r2SCAN+D4 gives TeCl2F2 (C2/c) a magnetization M of 0.00 μB per atom.